DFT results

| crystal | system | method | remark | result |
|---|---|---|---|---|
| shorted MIM capacitor with a wurtzite Al0.67Sc0.33N(0001) dielectric and Mo(110) electrodes | 8 cation planes thick, ordered alloy with zigzag chains of the rarer cation, bcc Mo strained to fit the film, abrupt single-domain model, polarized from bottom to top, with one N vacancy in the outermost layer at the bottom interface, one per 83 Å², neutral cell, planes counted from the interface that the polarization points away from | r2SCAN+rVV10 | not checked against measurements | shift of the local bands in cation layer 1 caused by the defect, measured from the Fermi energy -0.02 eV; shift of the local bands in cation layer 2 caused by the defect, measured from the Fermi energy -0.02 eV; shift of the local bands in cation layer 3 caused by the defect, measured from the Fermi energy 0.01 eV; shift of the local bands in cation layer 4 caused by the defect, measured from the Fermi energy 0.02 eV; shift of the local bands in cation layer 5 caused by the defect, measured from the Fermi energy 0.02 eV; shift of the local bands in cation layer 6 caused by the defect, measured from the Fermi energy 0.01 eV |
| amorphous In-Ga-Zn oxide (In:Ga:Zn = 1:2:1) | O atom (bonded to 1 In, 1 Ga and 1 Zn at 1.84 to 2.07 Å), defect-free, quenched sample 7 | r2SCAN with semicore states | such values missed their lab check; a learned potential made the glass | ¹⁷O quadrupole coupling constant (C_Q) -3.81 MHz |